DFT results

SevenNet-0+D3(BJ) (machine-learned potential) predicts that a neutral V_Cd center in KCd2F5 (#71) (pure-element reservoirs, 32-atom supercell) has an E_form of 6.41 eV.
DFT (r2SCAN) predicts that an Al_Hg center in Rb2K2HgP2 (#166) (1/4 substitution) (remark: doubtful: the moment doesn't fit the electron count, so bands are partly filled on this k-mesh) has a net spin magnetic moment per cell of 0.749 μ_B and a maximum local spin moment of 0.033 μ_B.
PET-OMAD-S (machine-learned potential) gives Zr4TiIn5 (P4/mmm) a ΔHf of -0.35 eV/atom.
optB88-vdW gives SrHfIr2Al (#119) a computed electronic band gap of 0.00 eV.